Computed values

We ran a photodiode's simulation (drift-diffusion, with HSE06's gap and AMSET on r2SCAN's bands) on Mg2Te3Zn [Cc] and found that its photodiode 3 dB bandwidth is 10.44 GHz, its bandwidth-efficiency product (BEP) is 10.44 GHz, its J_sat is 588.1 A/cm² and its QE (λ = 355 nm) is 100 %. When In2Te5(I) [Cc] is calculated with a photodiode's simulation (drift-diffusion, with HSE06's gap and AMSET on r2SCAN's bands), the photodiode 3 dB bandwidth is 2.18 GHz, the bandwidth-efficiency product (BEP) is 2.18 GHz, the J_sat is 412.6 A/cm² and the QE (λ = 670 nm) is 100 %. When Sn3SrTe4 [Pm] is calculated with a photodiode's simulation (drift-diffusion, with HSE06's gap and carriers and r2SCAN+rVV10's spectrum), the photodiode 3 dB bandwidth is 5.40 GHz, the bandwidth-efficiency product (BEP) is 5.40 GHz, the J_sat is 1075.8 A/cm² and the QE (λ = 980 nm) is 100 %. We ran a photodiode's simulation (drift-diffusion, with HSE06's gap and AMSET on r2SCAN's bands) on ILaSe [R-3m] and found that its photodiode 3 dB bandwidth is 0.21 GHz, its bandwidth-efficiency product (BEP) is 0.21 GHz, its J_sat is 11.3 A/cm² and its QE (λ = 193 nm) is 100 %. We ran a photodiode's simulation (drift-diffusion, with HSE06's gap and AMSET on r2SCAN's bands) on arsenopyrite AsFeS and found that its photodiode 3 dB bandwidth is 1.07 GHz, its bandwidth-efficiency product (BEP) is 1.07 GHz, its J_sat is 118.5 A/cm² and its QE (λ = 355 nm) is 100 %. We ran a photodiode's simulation (drift-diffusion, with HSE06's gap and AMSET on r2SCAN's bands) on As2P3Se9 [P2_1/c] (remark: for evenly absorbed light, since the calculation absorbs none) and found that its photodiode 3 dB bandwidth is 0.79 GHz and its J_sat is 800.6 A/cm². We ran a photodiode's simulation (drift-diffusion, with HSE06's gap and AMSET on r2SCAN's bands) on B4Ba2S13Sr5 [C2/c] (remark: for evenly absorbed light, since the calculation absorbs none) and found that its photodiode 3 dB bandwidth is 0.03 GHz and its J_sat is 6.1 A/cm². When Al2CaO4 [P2_1] (wavelength: 193, thickness: 2000, diameter: 50, bias: 3, gap: HSE06, bands: semilocal) is calculated with a photodiode's simulation (drift-diffusion, with HSE06's gap and AMSET on r2SCAN's bands), the photodiode 3 dB bandwidth is 0.14 GHz, the QE (λ = 193 nm) is 67 %, the bandwidth-efficiency product (BEP) is 0.09 GHz and the J_sat is 43.8 A/cm². We ran a photodiode's simulation (drift-diffusion, with HSE06's gap and AMSET on r2SCAN's bands) on zinc-blende ZnSe [F-43m] and found that its photodiode 3 dB bandwidth is 15.13 GHz, its bandwidth-efficiency product (BEP) is 15.13 GHz, its J_sat is 734.4 A/cm² and its QE (λ = 355 nm) is 100 %. When Bi4Se3S3 [Pmc21] is calculated with a photodiode's simulation (drift-diffusion, with HSE06's gap and carriers and r2SCAN+rVV10's spectrum), the photodiode 3 dB bandwidth is 1.73 GHz, the bandwidth-efficiency product (BEP) is 1.65 GHz, the J_sat is 1133.0 A/cm² and the QE (λ = 850 nm) is 96 %. We ran a photodiode's simulation (drift-diffusion, with HSE06's gap and AMSET on r2SCAN's bands) on AlSbTeZn [Pmm2] (wavelength: 355, thickness: 2000, diameter: 80, bias: 5, gap: HSE06, bands: semilocal) and found that its photodiode 3 dB bandwidth is 9.31 GHz, its QE (λ = 355 nm) is 100 %, its bandwidth-efficiency product (BEP) is 9.31 GHz and its J_sat is 657.5 A/cm². We ran a photodiode's simulation (drift-diffusion, with HSE06's gap and AMSET on r2SCAN's bands) on BeS4Zn3 [R3m] (remark: for evenly absorbed light, since the calculation absorbs none) and found that its photodiode 3 dB bandwidth is 3.22 GHz and its J_sat is 460.4 A/cm². We ran a photodiode's simulation (drift-diffusion, with HSE06's gap and AMSET on r2SCAN's bands) on KInTe2 [I4/mcm] (remark: for evenly absorbed light, since the calculation absorbs none) and found that its photodiode 3 dB bandwidth is 0.91 GHz and its J_sat is 157.6 A/cm². When Ag2O4SiZn [Pc] (wavelength: 450, thickness: 600, diameter: 10, bias: 0.5, gap: HSE06, bands: semilocal) is calculated with a photodiode's simulation (drift-diffusion, with HSE06's gap and AMSET on r2SCAN's bands), the photodiode 3 dB bandwidth is 0.81 GHz, the QE (λ = 450 nm) is 85 %, the bandwidth-efficiency product (BEP) is 0.6856 GHz and the J_sat is 261.6 A/cm². When Na2GeS3 [P21/c] is calculated with a photodiode's simulation (drift-diffusion, with HSE06's gap and AMSET on r2SCAN's bands) (remark: for evenly absorbed light, since the calculation absorbs none), the photodiode 3 dB bandwidth is 0.80 GHz and the J_sat is 173.1 A/cm². We ran a photodiode's simulation (drift-diffusion, with HSE06's gap and AMSET on r2SCAN's bands) on HfS2 [P-3m1] (wavelength: 193, thickness: 2000, diameter: 80, bias: 5, gap: HSE06, bands: semilocal) and found that its photodiode 3 dB bandwidth is 1.58 GHz, its QE (λ = 193 nm) is 100 %, its bandwidth-efficiency product (BEP) is 1.58 GHz and its J_sat is 205.8 A/cm².